Calculated properties

r2SCAN gives MgAs2 (magnesium arsenide) (No. 98) (under +1.8% shear between [110] and [001]) an energy relative to the unstrained cell of 0.663 meV/atom and a shear stress of 0.486 GPa.

PBEsol gives B20 CoSi (No. 198) (uniaxial strain ∥ [110]: -1.2%) an energy relative to the unstrained cell of 1.612 meV/atom and a uniaxial stress, positive in tension of -4.098 GPa.

r2SCAN gives CsVOBrCl3 (No. 1) (+2% biaxial strain in (100), no Poisson relaxation) an energy relative to the unstrained cell of 1.543 meV/atom and a mean in-plane stress, positive in tension of 0.394 GPa.

PBEsol predicts that Ga2Se3 (gallium selenide) (No. 109) ((001) in-plane biaxial strain of +1.2%) has an energy relative to the unstrained cell of 1.743 meV/atom and a mean in-plane stress, positive in tension of 0.825 GPa.

r²SCAN+D4+SOC gives α-As2Te3 (C2/m) (+2% biaxial strain in the (001) plane, other dimensions held) an energy relative to the unstrained cell of 4.794 meV/atom and a mean in-plane stress, positive in tension of 1.228 GPa.

AM05 gives InAlN2 (indium aluminum nitride) (No. 122) (uniaxial strain ∥ [001]: -1.5%) an energy relative to the unstrained cell of 1.090 meV/atom and a uniaxial stress, positive in tension of -1.706 GPa.

r²SCAN+D3(BJ) gives chalcopyrite-type CuPN2 ((110) in-plane biaxial strain of -1.6%) an energy relative to the unstrained cell of 6.806 meV/atom and a mean in-plane stress, positive in tension of -7.309 GPa.

PBEsol predicts that 27R-SiC ((0001) in-plane biaxial strain of +0.8%) has an energy relative to the unstrained cell of 2.424 meV/atom and a mean in-plane stress, positive in tension of 4.626 GPa.

r2SCAN gives K3F2Br (No. 71) (ε = +4.5% along [100], all other strain components zero) an energy relative to the unstrained cell of 4.485 meV/atom and a uniaxial stress, positive in tension of 1.208 GPa.

SevenNet-0 (machine-learned potential) gives intermetallic Mg2CoSn (No. 194) (uniaxial strain ∥ [11-20]: -1%) an energy relative to the unstrained cell of 0.399 meV/atom and a uniaxial stress, positive in tension of -0.696 GPa.

PBEsol predicts that stannite Cu2ZnSiTe4 (No. 121) (ε = +1.5% along [110], all other strain components zero) has an energy relative to the unstrained cell of 1.772 meV/atom and a uniaxial stress, positive in tension of 1.440 GPa.

r2SCAN gives alpha-SnS (Pnma) (-3.6% biaxial strain in the (010) plane, other dimensions held) an energy relative to the unstrained cell of 12.44 meV/atom and a mean in-plane stress, positive in tension of -2.450 GPa.

r2SCAN predicts that SiCN2 (No. 31) ((001) in-plane biaxial strain of +2%) has an energy relative to the unstrained cell of 9.561 meV/atom and a mean in-plane stress, positive in tension of 8.626 GPa.

MACE-MPA-0 (machine-learned potential) predicts that Ba2As (barium arsenide) (No. 139) ((100) in-plane biaxial strain of -1.5%) has an energy relative to the unstrained cell of 3.359 meV/atom and a mean in-plane stress, positive in tension of -0.940 GPa.

PBEsol predicts that NaHClBr (Cm) (+1.5% biaxial strain in the (100) plane, other dimensions held) has an energy relative to the unstrained cell of 1.199 meV/atom and a mean in-plane stress, positive in tension of 0.476 GPa.

HSE06 gives SnHgS2 (P3m1) (+1% uniaxial strain along [11-20]) an energy relative to the unstrained cell of 0.648 meV/atom and a uniaxial stress, positive in tension of 0.682 GPa.